Simulation summary

* a-SiO2 with 4.1 surface OH sites per nm², etch step (*O)SiF3 + CF4(g) → *OCF3 + SiF4(g) (CF4 breaking the last Si-O back bond; once the site has reacted with 2 HF), scission of the 1.60 Å bond at the Si with starting bonds Si-F 1.56, 1.57, 1.57 Å and Si-O 1.60 Å, in-plane cell area 1.45 nm²: r2SCAN+rVV10 (remark: one patch of a glass that a learned potential made; one site of one small amorphous model; the surface is metastable, as it has a lower form) E_HOMO − E_vac of the slab (after the step, any gaseous product desorbed) -8.34 eV, E_LUMO of the reacted slab (E_vac = 0, any gas product removed) -1.89 eV, outward surface dipole change per cell from before to after the step, with any gas-phase product removed -0.12 e Å
* Cl-passivated Si(111), reaction SiH3(g) + Cl* → SiH3Cl(g) (abstraction by a radical) at a surface Si atom, simulation box cross-sectional area: 1.15 nm2: r2SCAN+rVV10 (remark: its k-points omit Γ, so the gap may be too wide) vacuum-referenced highest occupied level of the unreacted slab -6.01 eV, slab LUMO energy relative to vacuum before the reaction step -4.82 eV, energy of the slab's highest occupied state with respect to vacuum after reaction and desorption of any gaseous byproduct -5.97 eV